Calculated properties

Q: What does r²SCAN on r²SCAN+rVV10 geometries give for a C atom (in C5MoO5; bonded to O and Mo; one of 5 alike) of reacted Mo(CO)6 (split into C5MoO5 (on Ge and Si) and CO (on Si)) on bare Si<sub>0.5</sub>Ge<sub>0.5</sub>(100) in the p(2×2) buckled-dimer reconstruction (surface concentration Γ = 0.82 nm⁻²) (remark: one random arrangement of the alloy; other products may be lower)?
A: The ground-state QTAIM charge of C is 0.90 e and the spread of the C 1s initial-state shifts across like atoms (highest minus lowest) is 0.16 eV.

Task: estimate the r²SCAN on r²SCAN+rVV10 geometries result for a C atom (bonded to H and 2 C, and to Ga of the surface) of intact adsorbed Pt(MeCp)Me3 on clean (110)-oriented GaAs surface (surface concentration Γ = 0.74 nm⁻²) (remark: partly dissociated, with a bond stretched by over 18%).
Answer: ground-state QTAIM charge of C -0.28 e, final-state partial charge on C from Bader analysis, including the charge of the core hole -1.26 e and ΔN<sub>Bader</sub> of the adsorbate (core-hole state minus ground state, overestimates charge transfer) 0.31